Calculated properties

| compound | symmetry | case | method | remark | result |
|---|---|---|---|---|---|
| zinc-blende ZnS | F-43m | vacancy of Zn, net spin 0 μB at charge 0 and 1 μB at charge -1 | DD-r2SCAN | one charge is never the lowest (negative U) | configuration coordinate displacement ΔQ for the 0/-1 transition 10.26 amu^½ Å; maximum atomic displacement between charge states 0 and -1 0.97 angstrom |
| zinc-blende ZnSe | - | zinc vacancy defect, net spin 1 μB at charge +1 and 0 μB at charge 0 | HISS | the same atoms are lower as another defect | configuration coordinate displacement ΔQ for the +1/0 transition 4.62 amu^½ Å; maximum atomic displacement between charge states +1 and 0 0.33 angstrom |
| ZB InP | - | rhenium at the indium position, net spin 1 μB at charge +1 and 0 μB at charge 0 | r2SCAN meta-GGA | - | configuration coordinate displacement ΔQ for the +1/0 transition 1.27 amu^½ Å; maximum atomic displacement between charge states +1 and 0 0.04 angstrom |
| beta-Ga₂O₃ | - | lithium at the gallium position paired with an oxygen vacancy defect, on the O site with 3 Ga neighbours at a mean 1.91 Å and the Ga site with 6 O neighbours at a mean 2.00 Å, net spin 1 μB at charge -1 and 0 μB at charge -2, in a metastable form at charge -2 | HISS | one charge is never the lowest (negative U) | configuration coordinate displacement ΔQ for the -1/-2 transition 6.33 amu^½ Å; maximum atomic displacement between charge states -1 and -2 0.66 angstrom |
| O vacancy near the interface of HfO2/SiO2 on Si(001) (model 2) | - | 0.6 Å into the amorphous SiO2 from interface 3, the second interface of SiO2 with HfO2, at a site bonded to 1 Hf + 1 Si | HSE06 hybrid DFT | one site in one model; one charge is only metastable; a nearby site is lower; a lower state of another sort isn't counted; this method missed its lab check; includes rebonding | configuration coordinate displacement ΔQ for the +2/0 transition 16.9 amu^½ Å |
| interstitial H near the interface of amorphous Al2O3 on amorphous SiO2 | - | 4.3 Å into the amorphous SiO2 from interface 2, bonded to 1 O at charge +1, bonded to 1 Si at charge -1 | HSE06 hybrid DFT | one site in one model; its depth differs with its charge; this method missed its lab check; includes rebonding | configuration coordinate displacement ΔQ for the +1/-1 transition 8.3 amu^½ Å |
| H interstitial near the interface between HfO₂/SiO₂ and Si₀.₇₅Ge₀.₂₅(001) strained to Si | - | 0.6 Å into the Si0.75Ge0.25 from interface 1, the upper (001) face of Si0.75Ge0.25 against SiO2, bonded to 2 Si at charge +1, bonded to 1 Si at charge -1 | HSE06 hybrid DFT | one site in one model; its rebonding leaves an atom further out short of a bond; this method missed its lab check; includes rebonding | configuration coordinate displacement ΔQ for the +1/-1 transition 7.4 amu^½ Å |
| ZrSiO4 | I41/amd | vacancy of O, net spin 1 μB at charge +1 and 0 μB at charge 0 | r2SCAN meta-GGA | one charge is never the lowest (negative U) | configuration coordinate displacement ΔQ for the +1/0 transition 2.47 amu^½ Å; maximum atomic displacement between charge states +1 and 0 0.24 angstrom |
| interstitial H near the interface of amorphous HfO2 on monolayer WSe2 | - | 5.3 Å into the amorphous HfO2 from interface 1, bonded to 1 O at charge +1, bonded to 3 Hf at charge -1 | HSE06+D3(BJ) | one site in one model; its depth differs with its charge; this method missed its lab check; includes rebonding | configuration coordinate displacement ΔQ for the +1/-1 transition 14.3 amu^½ Å |
| diamond cubic Si | Fd3̄m, No. 227 | platinum substitutional paired with a selenium substitutional, net spin 0 μB at charge +2 and 1 μB at charge +1 | r2SCAN meta-GGA | - | configuration coordinate displacement ΔQ for the +2/+1 transition 1.54 amu^½ Å; maximum atomic displacement between charge states +2 and +1 0.09 angstrom |
| wurtzite AlN | P63mc | interstitial Al, net spin 1 μB at charge 0 and 0 μB at charge -1, in a metastable form at charge 0 | r2SCAN meta-GGA | - | configuration coordinate displacement ΔQ for the 0/-1 transition 4.78 amu^½ Å; maximum atomic displacement between charge states 0 and -1 0.47 angstrom |
| wurtzite GaN | P63mc | As on N's site next to a vacancy of N, net spin 1 μB at charge 0 and 0 μB at charge -1 | HISS | - | configuration coordinate displacement ΔQ for the 0/-1 transition 2.76 amu^½ Å; maximum atomic displacement between charge states 0 and -1 0.18 angstrom |